rhombohedral Bi2Se3, ultrathin sheet, 1 ML by PBE+D3(BJ) -> mean distance to the nearest neighbour 2.901 Å, height between the outermost atoms 7.051 Å, lattice constant a 4.120 Å